Calculations on the gas-phase dissociative electron attachment e⁻ + GeH2(thf) → GeH(thf)⁻ (as loosely held pieces) + H (thf: tetrahydrofuran) with B2GP-PLYP-D3(BJ)//ωB97X-D3(BJ) (remark: not checked against measurements) yield a thermochemical reaction threshold ΔE(0 K) of 2.28 eV.
With B2GP-PLYP-D3(BJ)//ωB97X-D3(BJ), we obtain for the gas-phase dissociative ionization e⁻ + BEt2 → BEt⁺ (rearranged) + C2H5 + 2 e⁻ (remark: not checked against measurements) a thermochemical reaction threshold ΔE(0 K) of 11.51 eV.